DFT results

gas-phase protolysis MoO2(acac)2 + N2H4 → MoO2(NH2NH)(acac) + Hacac, Hacac: acetylacetone (enol), acac: acetylacetonate by ωB97X-D3(BJ) => Mo-N distance (new bond in the first product) 2.00 Å, Mo-N Mayer bond order (new bond in the first product) 1.31, Hirshfeld charge on the Mo in the first product 0.89 e, H-O distance (new bond in the second product) 1.01 Å, H-O Mayer bond order (new bond in the second product) 0.86